Calculations on MgBa2SeO6 [Fm-3m] with DFT-PBEsol yield a lowest optical phonon at the zone centre (negative if imaginary) of 134.8 cm⁻¹, a reflectance at 589 nm of 14.74 %, a refractive index at 589 nm of 2.222, an extinction coefficient at 589 nm of 0.206, a refractive index at 193 nm of 2.473 and an extinction coefficient at 193 nm of 0.454. With DFT-PBEsol, we obtain for Ga2InSc2N5 [R3m] (at 1.5 GPa) a volume of 11 Å³/atom. With hybrid DFT (HSE06), we obtain for MgZr2Pt9 [P4/mmm] a volume of 16 Å³/atom. Calculations on Bi2RaO6 [P-31m] with DFT (r2SCAN) yield a mean electron effective mass of 0.41 m_e. Calculations on Ir5NiSe8 [F-43m] with DFT (r2SCAN) yield a formation energy of -0.3 eV/atom. With hybrid DFT (HSE06), we obtain for InFeLa3S7 [P63] (remark: not the ground state) a largest spin moment on one atom of 3.512 μB. With DFT-PBEsol, we obtain for La3TaSe7 [Cmcm] a calculated band gap of 0.3 eV. With hybrid DFT (HSE06), we obtain for beta-moly disilicide (+3% uniaxial strain along [0001], other dimensions held) a calculated band gap of 0.6 eV. Calculations on PtCo3Fe2 [P-3m1] (-1.2% uniaxial strain along [0001]) with PET-OMat-S (machine-learned potential) yield an energy relative to the unstrained cell of 1.742 meV/atom and a uniaxial stress, positive in tension of -3.973 GPa. With hybrid DFT (HSE06), we obtain for zinc difluoride (ZnF2) [Fm-3m] a calculated band gap of 5.8 eV. Experiment gives ZnF2 (P42/mnm) a band gap of 7.0 eV. With DFT-PBEsol, we obtain for NiCoGeSi [Pm] (-1% biaxial strain in the (001) plane) a volume of 12 Å³/atom. With PBEsol+DMFT, we obtain for Co2Te [Cmcm] a largest lasting moment of a d shell in the paramagnet of 0.691 μB, a largest instantaneous moment of a d shell of 1.589 μB and a mass enhancement of the quasiparticles of 2.059. With DFT (r2SCAN), we obtain for Zr4GaSnC2 [P-6m2] a lattice constant a of 3.357 Å, a lattice constant c of 14.38 Å, a density of 6.832 g/cm³ and a mean distance to the nearest neighbour of 2.491 Å. With hybrid DFT (HSE06), we obtain for ZrCs2I3Cl3 [Fmm2] a lattice constant a of 11.21 Å, a lattice constant b of 11.52 Å, a lattice constant c of 11.67 Å, a density of 3.720 g/cm³ and a mean distance to the nearest neighbour of 2.943 Å. Calculations on Pt4RhV3 [Amm2] with OFR2 yield a density of states within about 0.2 eV of the Fermi level of 1.032 states/eV per atom. With mTASK, we obtain for C8H6N2O2Se4 [P-1] a hole mass (harmonic mean over directions) of 0.615 m_e.